Computed values

the reaction cyclo[CH(SiI)CHCHCHCH]* → (Cp)* + SiI* on Si-terminated IrSi(011) (axes b < a < c); RPBE//rev-vdW-DF2 (remark: not checked against measurements; an adsorbate has partly split); reaction energy (each species adsorbed separately) 0.13 eV
two-atom system of uncharged N and Os in free space, lowest-energy state found, with respect to the isolated atoms; scalar-relativistic LDA (remark: not checked against measurements); interaction energy (0.2 Å apart) 8341.1 eV; interaction energy (0.25 Å apart) 5111.2 eV; interaction energy (0.3 Å apart) 3325.7 eV; interaction energy (0.35 Å apart) 2226.6 eV; interaction energy (0.4 Å apart) 1533.8 eV; interaction energy (0.45 Å apart) 1088.0 eV
aluminum nitride (space group P6$_{3}$mc), ordered alloy formed by replacing 1 out of every 2 Al atoms with Ga, wurtzite, charge-neutral AlGaN$_{2}$ supercell, space group P3m1, Ga occupying entire (0001) planes, uniaxial tension along [0001], other stress components relaxed; r2SCAN; true tensile stress (at 15% tensile strain) 38.0 GPa; true tensile stress (at 16.2% tensile strain) 37.4 GPa; true tensile stress (at 17.5% tensile strain) 34.9 GPa
SnHgCa (space group P6$_{3}$mc), r2SCAN-optimized geometry; HSE06 + Boltzmann transport with a constant mean free path (remark: the same calculation in r2SCAN missed its lab check; a component's sign depends on the scattering that is assumed; so anisotropic that a polycrystal's value can lie far from the mean); ordinary weak-field Hall coefficient at 295 K (negative if electron-like) (field along a) -48.9 ×10⁻¹⁰ m³/C; ordinary weak-field Hall coefficient at 295 K (negative if electron-like) (field along c) -58.1 ×10⁻¹⁰ m³/C; ordinary weak-field Hall coefficient at 295 K (negative if electron-like) (averaged over directions) -52.0 ×10⁻¹⁰ m³/C
gaseous AuCl, name: gold monochloride; r²SCAN-D4//ωB97X-D3(BJ) (remark: not checked against measurements; includes a large, rough spin-orbit shift); vertical ionization energy 10.27 eV; adiabatic ionization energy 10.28 eV
the (41-51) twin boundary in WC-type WC; PBEsol + Landauer transport (remark: the same calculation in r2SCAN missed its lab check on pure metals' clean boundaries); specific resistance 12.7 fΩ m²; mean electron reflection probability 79.4 %; Landauer conductance per area 0.06235 ×10¹⁵ S/m²
rhombohedral yttrium oxyfluoride, titanium interstitial defect (Ti$_\text{i}$); r2SCAN (remark: the spin is unsure; a lower state may be missing); unpaired electrons (charge +4) 0.0; unpaired electrons (charge +3) 1; unpaired electrons (charge +2) 2; unpaired electrons (charge +1) 1; unpaired electrons (charge 0) 0.0; local moment on the Ti atom (charge +3, in its PAW sphere) 0.86 μB
near-interface oxygen vacancy in a-HfO$_{2}$/a-InGaZnO$_{4}$, 0.0 Å into the amorphous HfO2 from interface 1, total charge +2, reaction: H in the O vacancy + H on a nearby anion → the vacancy + H2; r2SCAN (remark: one path at one site in one model; may include a change elsewhere in the stack; not checked against measurements); forward barrier 1.17 eV
the aqueous cleavage of the Ge-Ge bond of Ge(GeH3)(SiH3)(OH)-GeH3 (a cluster model of SiGe) by HF, 3 further explicit waters, etchant at 1 mol/L, an alternative to the lowest path found, direct path with no adduct; PBE0-D3(BJ)/SMD//B3LYP-D4 (remark: this method missed its lab check; rough, as a constrained structure stands in for a saddle; ωB97M-V's barriers for Ge and SiGe are far above those from measured etch rates); Gibbs energy barrier at 25 °C (largest rise from the reactants or any minimum reached first) 142.1 kJ/mol
α-aluminum oxide (space group R$\bar{3}$c), carbon dopant on an oxygen site (CO), charge +3, spin 1/2, about C1 symmetry, nucleus: O with 4 Al at 1.85 to 2.00 Å, 2.51 Å from the atom with the most spin; HSE06; principal ¹⁷O hyperfine value (smallest in size) -10.1 MHz; principal ¹⁷O hyperfine value (middle in size) -10.5 MHz; principal ¹⁷O hyperfine value (largest in size) -30.3 MHz; core-polarization part of the isotropic ¹⁷O hyperfine coupling 5.03 MHz
amorphous Ta$_{2}$O$_{5}$ surface with an OH density of 4.7 nm⁻², reaction O-H* + MoO2Cl2 → O-MoO2Cl* + HCl at a full inhibitor layer of bis(dimethylamino)dimethylsilane (bound by SiMe2(NMe2)2 + H* → SiC4H12N* + C2H7N; 3.1 per nm²), supercell area of 1.27 nm²; r²SCAN+rVV10 (remark: an unconfirmed saddle; one patch of a glass that a learned potential made; the slab has a lower form); Bader charge of the reacting O atom at the transition state -1.13 e; Bader charge of the reacting H atom at the transition state 0.49 e; Bader charge of the reacting Mo atom at the transition state 2.58 e; Bader charge of the reacting Cl atom at the transition state -0.55 e
the aqueous equilibrium [Zn(H2O)6]²⁺ + H2NSO3⁻ ⇌ [Zn(H2NSO3)(H2O)5]⁺ + H2O, ligand, in any protonation state: sulfamate; PBE0-D3(BJ)/SMD//B3LYP-D4 with 12 explicit outer waters (remark: the same calculation in ωB97M-V/SMD missed its lab check; the method's mean absolute error on like measurements is 2.2 log units; a structure keeps a stray imaginary mode); log10 of the binding constant at 25 °C 2.7
gaseous n-C6H14, name: hexane; ωB97M-V without VV10//ωB97X-D3(BJ); dipole moment 0.00 D; mean static electronic polarizability 11.8 Å³
SiCl$_{2}$ adsorbate on the clean (110) surface of molybdenum, adsorbed as the whole molecule, 0.89 per square nanometre; r²SCAN+rVV10 (remark: this method missed its lab check; at best metastable, as a reacted form is lower in r2SCAN+rVV10); adsorption energy (negative if bound) -3.47 eV
one Ir atom on free-standing monolayer 1H-MoS2 with one Mo vacancy, where it lands, in a periodic sheet of 80 atoms; r²SCAN+rVV10; highest filled level relative to the vacuum (on the atom's side) -5.02 eV; lowest empty level relative to the vacuum (on the atom's side) -4.74 eV
amorphous InGaZnO4 of low density (5.24 g/cm³), Zn atom (bonded to 3 O; to 4 O without the defect; 3.09 Å from the defect) at an O vacancy (charge +2; the missing O was bonded to 1 In, 1 Ga and 1 Zn; nearest metals In at 1.8 Å, Zn at 2.1 Å, Ga at 2.5 Å, Zn at 2.8 Å and Zn at 3.1 Å); LAK on r²SCAN geometries (remark: such values missed their lab check; a learned potential made the glass; includes a lasting rearrangement of the glass); quadrupole coupling C_Q of ⁶⁷Zn 48.4 MHz
first transition state in the aqueous cleavage of the Si-O bond of Si(OH)F2-OH by OH⁻, 3 further explicit waters, etchant at 1 mol/L, associative path; at this point: Si-O forms and H transfer; ωB97M-V/SMD//B3LYP-D4; Si-O Wiberg bond order (bond to the leaving group) 0.79; intrinsic atomic orbital charge on the central Si 1.99 e; intrinsic atomic orbital charge on the leaving O -0.94 e; Si-O Wiberg bond order (forming bond) 0.22
amorphous indium gallium oxide with an atomic In:Ga ratio of 2:1, O atom (bonded to 2 In and 1 Ga; 2.56 Å from the defect) at an O vacancy holding one H (charge +1; as H on metal; the missing O was bonded to 1 In and 2 Ga; nearest metals Ga at 2.1 Å, Ga at 2.5 Å, In at 3.1 Å, Ga at 3.2 Å and Ga at 3.6 Å); HSE06 on r²SCAN geometries (remark: such values missed their lab check; a learned potential made the glass); quadrupole coupling C_Q of ¹⁷O 4.98 MHz
two-atom system of uncharged I and Cs in free space, lowest state found, head-on (180° c.m. scattering), c.m. energies; scalar-relativistic LDA (remark: not checked against measurements); distance of closest approach (at 1000 eV) 0.751 Å; distance of closest approach (at 3000 eV) 0.538 Å
reaction Ti(N(CH3)2)2(NH3)* → Ti(N(CH3)2)(NH3)* + N(CH3)2* on N/Ti-terminated TiN(100); harmonic transition-state theory on r²SCAN+rVV10//rev-vdW-DF2 (remark: the same calculation in rev-vdW-DF2 missed its lab check on barriers; a lower path, on which other bonds change too, may exist); log10 of the forward rate constant in s⁻¹ (200 °C) -5.3; log10 of the forward rate constant in s⁻¹ (300 °C) -2.1; log10 of the forward rate constant in s⁻¹ (400 °C) 0.2; log10 of the backward rate constant in s⁻¹ (300 °C, per site at unit coverages) 8.6
1L-NbOBr$_{2}$ in the NbOI$_{2}$-type phase, at +4% strain along the halogen-bridged axis with the other axis held, uniform polarization reversal at fixed lattice; HSE06 on r²SCAN+rVV10 geometries (remark: not checked against measurements; not at this method's own saddle); switching barrier 31.89 meV per 8-atom cell
initially bare CoSi2(111), ending in a Si-Co-Si trilayer, after adsorbing 24.6 H per nm², reaction 1/2 H2(g) → H(surface), cell area 1.10 nm²; r²SCAN+rVV10 (remark: not checked against measurements; a rebuilt layer, which a real surface needn't reach); mean reaction energy (from zero up to this coverage) -0.13 eV; mean reaction energy (from 16.4 per nm² up to this coverage) 0.30 eV
orthorhombic-phase (100) HfO$_{2}$ on top of a-Al$_{2}$O$_{3}$, Al atom (bonded to 5 O at 1.80 to 1.92 Å; 0.8 Å into the amorphous Al2O3 from the interface) in a stack; HSE06 ΔSCF (remark: atoms' shifts narrowly missed their lab check; one small model of the interface; the frozen core made Al's shifts 12% off in test molecules); core-level Al 2p binding-energy shift (relative to the mean line inside the amorphous Al2O3) -0.08 eV
amorphous In-Ga oxide (In:Ga = 3:1), In atom (bonded to 5 O at 2.07 to 2.29 Å), defect-free, quenched sample 4; r²SCAN with semicore states (remark: such values missed their lab check, which had only other elements; a learned potential made the glass); quadrupole coupling C_Q of ¹¹⁵In 143 MHz